crystal & symmetry & system & method & remark & result \\
\hline
As4 Ga2 Si1 Zn1 & I-42m, no. 121 & C at the As position, at the allowed chemical potentials that minimize its formation energy & r2SCAN with HSE06 band edges & - & formation energy with Fermi level at valence band top (charge 0) 2.75 eV; formation energy with Fermi level at valence band top (charge -1) 2.77 eV \\
Ba1 Cu2 Ge1 Se4 & P3₁21, no. 152 & La at the Ba position, at the allowed chemical potentials that minimize its formation energy & r2SCAN+rVV10 with HSE06 band edges & - & formation energy with Fermi level at valence band top (charge +1) -0.24 eV; formation energy with Fermi level at valence band top (charge 0) 1.41 eV \\
InSe3 & P1 & interstitial H, in the growth that favours it most & r2SCAN+rVV10 with HSE06 band edges & further charges may be stable & formation energy with Fermi level at valence band top (charge +1) 0.23 eV; formation energy with Fermi level at valence band top (charge -1) 2.41 eV \\
La₂ZnPdO₆ (lanthanum zinc palladium oxide) & P2₁/c, no. 14 & Li at the Zn position, in equilibrium with the host's decomposition products & r2SCAN with HSE06 band edges & further charges may be stable & formation energy with Fermi level at valence band top (charge 0) 1.31 eV; formation energy with Fermi level at valence band top (charge -1) 1.62 eV \\
As1 Cu4 K1 S4 & P2₁, no. 4 & H interstitial defect, at the allowed chemical potentials that minimize its formation energy & r2SCAN with HSE06 band edges & - & formation energy with Fermi level at valence band top (charge +1) 0.49 eV; formation energy with Fermi level at valence band top (charge 0) 1.71 eV; formation energy with Fermi level at valence band top (charge -1) 2.73 eV \\
Cu₂InGaO₄ (copper indium gallium oxide) & P-3m1, no. 164 & vacant Cu site, at the allowed chemical potentials that minimize its formation energy & r2SCAN with HSE06 band edges & - & formation energy with Fermi level at valence band top (charge 0) 1.87 eV; formation energy with Fermi level at valence band top (charge -1) 1.98 eV \\
Bi2 S1 Se2 & Pnma, no. 62 & N at the Se position, 4c site (0.22, 0.25, 0.3), most favorable growth conditions for this defect & r2SCAN+rVV10 with HSE06 band edges & - & formation energy with Fermi level at valence band top (charge +1) 3.23 eV; formation energy with Fermi level at valence band top (charge -1) 3.68 eV \\
As1 Cd1 Ge1 P1 & Cc, no. 9 & H interstitial defect, at the allowed chemical potentials that minimize its formation energy & r2SCAN with HSE06 band edges & further charges may be stable & formation energy with Fermi level at valence band top (charge +1) 0.86 eV; formation energy with Fermi level at valence band top (charge -1) 2.77 eV \\
InPS4 & I-4 & Mg on In's site, in the growth that favours it most & r2SCAN with HSE06 band edges & - & formation energy with Fermi level at valence band top (charge +3) 1.35 eV; formation energy with Fermi level at valence band top (charge +1) 1.11 eV; formation energy with Fermi level at valence band top (charge 0) 1.34 eV; formation energy with Fermi level at valence band top (charge -1) 2.07 eV \\
rock-salt YN & Fm-3m & Pm on Y's site, in the growth that favours it most & r2SCAN with HSE06 band edges & - & formation energy with Fermi level at valence band top (charge 0) 0.16 eV \\
SrCa₂Se₃ (strontium calcium selenide) & P-3m1, no. 164 & La at the Sr position, at the allowed chemical potentials that minimize its formation energy & r2SCAN+rVV10 with HSE06 band edges & - & formation energy with Fermi level at valence band top (charge +1) -2.23 eV; formation energy with Fermi level at valence band top (charge 0) 0.69 eV \\
BaLa2O4 & Pnma & Zr on La's site, site 4c at 0.07 0.25 0.89, in the growth that favours it most & r2SCAN with HSE06 band edges & - & formation energy with Fermi level at valence band top (charge +1) -3.10 eV; formation energy with Fermi level at valence band top (charge 0) 1.44 eV \\
C1 Mg1 N2 & P6₃/mmc, no. 194 & Cu at the Mg position, at the allowed chemical potentials that minimize its formation energy & r2SCAN with HSE06 band edges & - & formation energy with Fermi level at valence band top (charge +1) 2.84 eV; formation energy with Fermi level at valence band top (charge 0) 3.60 eV; formation energy with Fermi level at valence band top (charge -1) 5.86 eV \\
Cu1 Ge1 P1 S1 & R3m, no. 160 & P antisite on the S site, at the allowed chemical potentials that minimize its formation energy & r2SCAN with HSE06 band edges & - & formation energy with Fermi level at valence band top (charge 0) 1.03 eV; formation energy with Fermi level at valence band top (charge -1) 1.16 eV \\
Pa₃Rh₃Sb₄ (protactinium rhodium antimonide) & I-43d, no. 220 & vacant Rh site, at the allowed chemical potentials that minimize its formation energy & r2SCAN with HSE06 band edges & further charges may be stable & formation energy with Fermi level at valence band top (charge +1) -0.18 eV; formation energy with Fermi level at valence band top (charge 0) 0.38 eV; formation energy with Fermi level at valence band top (charge -1) 0.99 eV; formation energy with Fermi level at valence band top (charge -3) 3.56 eV \\
Cl4 Er1 H2 Pr1 & P-6m2, no. 187 & O at the Cl position, site 2i at 2/3 1/3 0.14, in equilibrium with the phases into which the crystal would decompose & r2SCAN+rVV10 with HSE06 band edges & - & formation energy with Fermi level at valence band top (charge +1) 0.01 eV; formation energy with Fermi level at valence band top (charge 0) 2.79 eV; formation energy with Fermi level at valence band top (charge -1) 5.63 eV \\